Simulation summary

Q: What does r²SCAN give for an H atom (neighbours Ga at 1.58 Å (which has 3 O); nearest O at 2.77 and 2.84 Å) at an O vacancy holding one H (charge +1; as H on metal; the missing O was bonded to 1 In, 1 Ga and 1 Zn; nearest metals Ga at 1.5 Å, Zn at 2.4 Å, In at 3.3 Å, Zn at 3.4 Å and Zn at 3.4 Å) in amorphous InGaZnO4 of low density (5.24 g/cm³) (remark: such values missed their lab check, which had only other elements; a learned potential made the glass)?
A: The ²H quadrupolar coupling constant (C_Q) is 0.068 MHz and the quadrupole asymmetry parameter η is 0.11.